Calculations on MgMnSn₄ in I4/mcm with DFT (r2SCAN) yield a resistivity times mean free path along worst axis of 18.4 ×10⁻¹⁶ Ω m². With r²SCAN+U, we obtain for CaMg14NiO16 in Pmmm an energy above hull of 37 meV/atom and a density of 3.75 g/cm³. Calculations on BaUO₄ in Pbcm with r²SCAN shifted to the HSE06 gap yield a refractive index at long wavelengths of 2.02, an electronic permittivity of 4.08, a refractive index at 589 nm of 2.07, a birefringence at long wavelengths of 0.054, a birefringence at 589 nm of 0.042 and a Abbe number of 29. With r²SCAN+rVV10, we obtain for SrLaAgSe3 in Cmcm a field gradient Vzz (La) of 3.02 ×10²¹ V/m², a field gradient's asymmetry (La) of 0.39, a quadrupole coupling size (La) of 15.0 MHz and a highest NQR line (La) of 3.17 MHz. Calculations on HfCr₆Ga₆ in Imm2 with DFT (r2SCAN) yield a states at Fermi level with spin-orbit coupling of 0.44 per eV per atom. With DFT (r2SCAN), we obtain for HfRu₄Zn₂Ge in P4/mmm (remark: metallic, and in good metals electrons carry most of the heat) an electronic thermal conductivity by Wiedemann Franz at 300 K of 33 W/(m K), a bulk over shear modulus of 2.17, a longitudinal sound speed of 5.47 km/s, a transverse sound speed of 2.92 km/s, a mean sound speed of 3.26 km/s, a Debye temperature of 401 K and a minimum lattice thermal conductivity of 1.1 W/(m K). With hybrid DFT (HSE06), we obtain for Pd₂CrSe₂ in Ibam a calculated band gap of 0.00 eV. With DFT (r2SCAN), we obtain for SnTeO4 in Pnc2 a formation energy of -1.35 eV/atom.